First-principles data

Q: What does r²SCAN+U give for Co2V4O13 (space group C2/m, #12)?
A: The ρ is 3.71 g cm⁻³.

Task: estimate the r²SCAN+rVV10 result for Li7Ag5S6 (space group C2, #5).
Answer: ρ 4.16 g cm⁻³ and cohesive energy Ec 3.44 eV atom⁻¹

Task: estimate the DFT-r2SCAN result for Cs5Fe4S9 (space group Immm, #71).
Answer: ρ 3.47 g cm⁻³ and cohesive energy Ec 3.72 eV atom⁻¹

Task: estimate the DFT-PBEsol result for KHgAu(CN)3 (space group C2/m).
Answer: ρ 4.76 g cm⁻³